Simulation summary

formula, space group, system, theory, remark, result
hexagonal Os, P6_3/mmc, Ta(Os) center, optB86b-vdW on r2SCAN geometries, not checked against measurements, solution energy of Ta relative to bulk Ta -0.74 eV
vitreous Al2SiO5, -, "one Kr atom, lowest-energy solute site in one amorphous cell, centred 2.91 Å from the nearest atom of the solute-free host, minimum solute–host separation r(Kr–O) = 3.01 Å", r2SCAN+rVV10, not checked against measurements; a learned potential made the glass, "binding energy of the dissolved species in the host (free gas as zero, negative if bound) -0.22 eV; ZPE correction to E_sol 0.01 eV"
cubic Ni1 Si2, Fm-3m, "O at a vacancy trap on the Si sublattice, O coordinated by 1 Si and 2 Ni, vacancy formation energy included, O referenced to O2 gas and removed Si to elemental Si", r2SCAN+rVV10 on rescaled r2SCAN geometries, not checked against measurements, solution energy without ZPE correction -1.02 eV; E_sol incl. r2SCAN ZPE -1.00 eV
orthorhombic Rh1 Si1, Pnma, "Cd(Si) center, rich limits from the elemental reference phases or the onset of spontaneous vacancy formation, neglecting secondary compound phases", optB86b-vdW on r2SCAN geometries, not checked against measurements, heat of solution of bulk cadmium at the Rh-rich limit 0.99 eV; heat of solution of bulk cadmium at the Si-rich limit 2.56 eV
cubic N1 W1, Pm-3m, "Ge(W) center, rich limits from the elemental reference phases or the onset of spontaneous vacancy formation, neglecting secondary compound phases", RPBE on r2SCAN geometries, not checked against measurements, heat of solution of bulk germanium at the W-rich limit 3.84 eV; heat of solution of bulk germanium at the N-rich limit 3.36 eV
hexagonal N1 Ta1, P-6m2, "Mn(Ta) center, rich limits from the elemental reference phases or the onset of spontaneous vacancy formation, neglecting secondary compound phases", PBEsol on r2SCAN geometries, not checked against measurements, heat of solution of bulk manganese at the Ta-rich limit 2.29 eV; heat of solution of bulk manganese at the N-rich limit -0.37 eV
Rh interstitial in a-LaAlO3, -, "charge state q = +3, electron chemical potential at midgap, average over the cells' most stable sites", DD-PBE0 on r2SCAN geometries, not checked against measurements; a learned potential made the glass, dissolution energy with respect to a free Rh atom -1.68 eV
tetragonal Ir1 O2, P4_2/mnm, "C(i) center, energetically preferred site, relative to C in diamond", PBEsol on rescaled r2SCAN geometries, not checked against measurements, solution energy without ZPE correction 3.80 eV
hexagonal N6 Ta5, P6_3/mcm, Fe(N) center, optB86b-vdW on r2SCAN geometries, not checked against measurements, "Fe impurity formation energy, referenced to bulk Fe and N2 3.54 eV"
cubic Mo, Im-3m, Ir(Mo) center, PBEsol on r2SCAN geometries, not checked against measurements, solution energy of Ir relative to bulk Ir 0.34 eV
cubic Al1 Rh1, Pm-3m, "Ni(Al) center, rich limits from the elemental reference phases or the onset of spontaneous vacancy formation, neglecting secondary compound phases", optB86b-vdW on r2SCAN geometries, not checked against measurements, heat of solution of bulk nickel at the Rh-rich limit -0.43 eV; heat of solution of bulk nickel at the Al-rich limit 1.30 eV
tetragonal N1 Ti2, P4_2/mnm, Hf(Ti) center, RPBE on r2SCAN geometries, not checked against measurements, heat of solution of hafnium (references: bulk Hf and bulk Ti) 0.46 eV
vitreous HfAl2O5, -, "one triplet O2 molecule, most stable site in a single supercell, center 2.19 Å from the nearest unperturbed host atom, shortest guest–host distance d(O–O) = 2.51 Å", r2SCAN on r2SCAN+rVV10 geometries, not checked against measurements; a learned potential made the glass; the search can miss sites where the gas takes an electron or reacts, "binding energy of the dissolved species in the host (free gas as zero, negative if bound) 0.87 eV"
tetragonal Mo1 Si2, I4/mmm, "vanadium substitutional on Si, rich limits from the elemental reference phases or the onset of spontaneous vacancy formation, neglecting secondary compound phases", r2SCAN, not checked against measurements; may not be converged with the cell's size, heat of solution of bulk vanadium at the Mo-rich limit 1.13 eV; heat of solution of bulk vanadium at the Si-rich limit 1.84 eV
Mo interstitial in a-GeSe, -, "charge state q = +3, electron chemical potential at midgap, average over the cells' most stable sites", r2SCAN, not checked against measurements; a learned potential made the glass, solution energy relative to bulk Mo 1.22 eV; dissolution energy with respect to a free Mo atom -4.39 eV
tetragonal Al3 Nb1, I4/mmm, "Fe(Al) center, most favorable crystallographically distinct site", PBEsol on r2SCAN geometries, not checked against measurements, heat of solution of iron (references: bulk Fe and bulk Al) 1.40 eV
Mo interstitial in a-Al2SiO5, -, "charge state q = +1, electron chemical potential at midgap, average over the cells' most stable sites", r2SCAN, not checked against measurements; a learned potential made the glass, solution energy relative to bulk Mo 3.40 eV; dissolution energy with respect to a free Mo atom -2.21 eV
hexagonal Pd2 Si1, P-62m, "Au(Si) center, lowest-energy inequivalent site, rich limits bounded by the elemental phases or spontaneous vacancy formation, competing compounds not considered", optB86b-vdW on r2SCAN geometries, not checked against measurements, heat of solution of bulk gold at the Pd-rich limit -0.11 eV; heat of solution of bulk gold at the Si-rich limit 1.91 eV
Mo2C, Pbcn, Au on C's site, PBEsol on r2SCAN geometries, not checked against measurements, "Au impurity formation energy, referenced to bulk Au and diamond 6.91 eV"
tetragonal N5 Ta4, I4/m, "K(Ta) center, rich limits from the elemental reference phases or the onset of spontaneous vacancy formation, neglecting secondary compound phases", RPBE on r2SCAN geometries, not checked against measurements, heat of solution of bulk potassium at the Ta-rich limit 5.27 eV; heat of solution of bulk potassium at the N-rich limit 3.51 eV
cubic Al1 Os1, Pm-3m, "Ar(i) center, energetically preferred site, Ar surrounded by 4 Al and 2 Os, off-site Os host atoms, with respect to gas-phase Ar", r2SCAN+rVV10 on rescaled r2SCAN geometries, "not checked against measurements; the small cell strains the interstitial, raising its energy", solution energy without ZPE correction 12.42 eV; E_sol incl. r2SCAN ZPE 12.47 eV
an extra In atom in amorphous TiN, -, "relaxed from the largest voids, mean over sites", r2SCAN, not checked against measurements; a learned potential made the glass; the glass settled further at some sites, solution energy relative to bulk In 1.67 eV
hexagonal C1 W1, P-6m2, "P(i) center, lowest-energy site, P kicks out C and occupies its site, P coordinated by 6 W and 9 C, host C displaced off-lattice, P referenced to PH3 with H2 as by-product", r2SCAN, "not checked against measurements; the small cell strains the interstitial, raising its energy", solution energy without ZPE correction 6.03 eV; heat of solution with zero-point correction 5.88 eV
orthorhombic Si1 Ti1, Pnma, Fe(Ti) center, PBEsol on r2SCAN geometries, not checked against measurements, heat of solution of iron (references: bulk Fe and bulk Ti) 2.21 eV